CoMn$_{2}$O$_{6}$ [P4$_{2}$/mnm] by r2SCAN+U → net moment 0.00 μB/atom
Fe$_{3}$B$_{2}$ [P4/mbm] by r2SCAN → net moment 1.44 μB/atom
K$_{4}$Au(N$_{3}$)$_{2}$Cl [P$\bar{3}$m1] by r2SCAN+rVV10 → net moment 0.00 μB/atom
Y4Ge2BrCl3 [Pm] by HSEsol → net moment 0.00 μB/atom
Ca$_{7}$Tl$_{3}$N$_{2}$ [Cmmm] by PBE → net moment 0.00 μB/atom
Rb$_{2}$Bi$_{2}$(SeO$_{3}$)$_{3}$F$_{2}$ [Cm] by r2SCAN+rVV10 → net moment 0.00 μB/atom
Cs$_{3}$CrO$_{4}$F [I4/mcm] by r2SCAN → net moment 0.00 μB/atom
Li2YPt2As2 [R-3m] by r2SCAN → net moment 0.00 μB/atom
tetragonal K2NiVCl6 [I4/m] by r2SCAN+rVV10 → net moment 0.00 μB/atom
PSOF7 [P1] by r2SCAN+D4 → net moment 0.00 μB/atom
Mg$_{2}$NiCo$_{2}$O$_{5}$ [P$\bar{1}$] by r2SCAN+U → net moment 0.60 μB/atom
SiO2 [Pmc21] by r2SCAN → net moment 0.00 μB/atom
Tl$_{2}$PbCdSe$_{4}$ [P3m1] by r2SCAN+rVV10 → net moment 0.00 μB/atom
rhombohedral LaOF [R-3m] by HSE06+D3 → net moment 0.00 μB/atom
black phosphorus (P) [Cmce] by PBE → net moment 0.00 μB/atom
CuMnP$_{2}$S$_{6}$ [C2] by r2SCAN+rVV10 → net moment 0.00 μB/atom
MnS [Pm-3m] by r2SCAN → net moment 0.00 μB/atom
Ba$_{2}$PtPb [Cmcm] by PBE → net moment 0.00 μB/atom
MgVWB$_{6}$ [R3m] by PBE → net moment 0.00 μB/atom
CuNb$_{2}$S$_{4}$ [Pmc2$_{1}$] by r2SCAN+rVV10 → net moment 0.00 μB/atom
smithsonite (ZnCO3) [R-3c] by r2SCAN+U → net moment 0.00 μB/atom
PbScF5 [P4/nmm] by r2SCAN+rVV10 → net moment 0.00 μB/atom
FeCoIrAl [F-43m] by r2SCAN → net moment 1.25 μB/atom
Cs$_{2}$CuF$_{4}$ [I4/mmm] by r2SCAN → net moment 0.00 μB/atom
Cr$_{3}$VO$_{7}$(OH) [Pm] by r2SCAN → net moment 0.62 μB/atom
Gd$_{3}$MgH$_{4}$ [P4/mmm] by r2SCAN (remark: the magnetic order is undecided) → net moment 1.00 μB/atom
matlockite-type PbIF by optB86b-vdW → net moment 0.00 μB/atom
CsGaSn$_{2}$Te$_{6}$ [P1] by r2SCAN+rVV10 → net moment 0.00 μB/atom
KCo4S4 [I4/m] by r2SCAN → net moment 0.00 μB/atom
CsInS$_{2}$ [I4/mcm] by PBE → net moment 0.00 μB/atom
NaCrTiO4 [P1] by r2SCAN+U → net moment 0.00 μB/atom
Ni$_{2}$PdCl$_{6}$ [C2/m] by r2SCAN+U → net moment 0.00 μB/atom